Task: estimate the LAK on r²SCAN geometries result for Si-doped GaAs (F-43m, 6.9×10²⁰ cm⁻³, 3.12% of As sites substituted) (periodic array of neutral dopants, at the undoped r2SCAN lattice, no spin-orbit coupling) (remark: not checked against measurements).
Answer: computed band gap of the undoped host 1.414 eV

Task: estimate the transition-state theory on HSE06-D3(BJ)//r²SCAN+rVV10 result for the reaction O-H* + MoOCl4 → O-MoCl4(OH)* (addition across a double bond) on hydroxylated α-cristobalite SiO₂(101) with 4.9 single silanols per nm² (1.63 nm² cell) (remark: not checked against measurements; a higher saddle may lie on the way).
Answer: log10 of the rate constant of crossing the barrier in s⁻¹ (from the adsorbed state, 300 °C) 2.6 and log10 of the rate constant of crossing the barrier in s⁻¹ (from the adsorbed state, 400 °C) 4.1